Compound & Case & Method & Remark & Migration energy along the slower of two perpendicular surface directions [eV] & Activation energy of diffusion, formation plus migration (along the slower of two perpendicular surface axes, stoichiometric crystal at 300 °C) [eV] & Migration energy along the faster of two perpendicular surface directions [eV] & Activation energy of diffusion, formation plus migration (along the faster of two perpendicular surface axes, stoichiometric crystal at 300 °C) [eV] \\
\hline
aluminum adatom on the yttrium-terminated (100) face of C15-type Al$_{2}$Y & unreconstructed surface, lowest-energy termination & GGA-PBEsol & the same calculation in r2SCAN missed its lab check on pure metals' adatoms; this ideal face wouldn't be stable in equilibrium & 0.97 & 1.22 & 0.74 & 0.99 \\